DFT results

WC gives a (101) slab of Ba4AsP (P4/mmm) (slab thickness = 8.8 Å) (remark: doubtful: it includes the strain energy of another functional's geometry) an E_surf of 0.37 J/m2.